Computed values

Q: What does optB88-vdW//rev-vdW-DF2 give for CHNC* dissociation into HCN* and C* on Mo(111) (remark: not checked against measurements)?
A: The ΔEr (each adsorbed species calculated separately) is -0.55 eV.

Task: estimate the rev-vdW-DF2 result for CH2OH adsorbed on Ir(111) precovered with 13.6 F per nm² (1.03 nm² cell).
Answer: sum of net atomic Bader charges over the adsorbate 0.24 e, adsorption-induced work function shift Δφ -0.64 eV and highest harmonic wavenumber of the adsorbate 3282 cm-1